According to r²SCAN, AlC₂GaNb₆ in Amm2 (biaxial ε_∥ = +2%, (010) plane) (remark: doubtful: the average over energy may be far from the value at the Fermi level itself, and can even change the other way) has a density of states within about 0.2 eV of the Fermi level of 0.415 states/eV per atom. According to PBEsol, AsFSr in Cmcm (at the lattice parameters of BaAsF) (remark: doubtful: the k-mesh, or the interpolation on it, may be too coarse) has a density of states within about 0.2 eV of the Fermi level of 0.154 states/eV per atom. According to PBEsol, ordered Ni₂In₀.₅Ga₂.₅ in Cm has a density of states within about 0.2 eV of the Fermi level of 0.285 states/eV per atom. According to PBEsol, Rb2NbBr2I4 in C2/m has a density of states within about 0.2 eV of the Fermi level of 0.980 states/eV per atom. According to PBEsol, NiPdSn₂ in P4mm (biaxial ε_∥ = +4.5%, (001) plane) has a density of states within about 0.2 eV of the Fermi level of 0.450 states/eV per atom, a mean Fermi velocity of 5.255 10⁵ m/s, an energy relative to the unstrained cell of 41.30 meV/atom and a mean in-plane stress, positive in tension of 7.692 GPa. According to r²SCAN, Cr3Pt5 in P4/mmm (on the lattice of V3Pt5) has a density of states within about 0.2 eV of the Fermi level of 0.992 states/eV per atom, a spin polarisation near the Fermi level of 56.42 %, a shear modulus (Hill average) of 95.90 GPa, a Young's modulus (Hill average) of 252.2 GPa, an elastic constant C11 of 455.1 GPa and an elastic constant C12 of 89.83 GPa. According to LDA, AgAl in P2₁3 has a density of states within about 0.2 eV of the Fermi level of 0.213 states/eV per atom. According to PBEsol, In4GeS3 in I4/mmm (at 2 GPa) has a density of states within about 0.2 eV of the Fermi level of 0.255 states/eV per atom.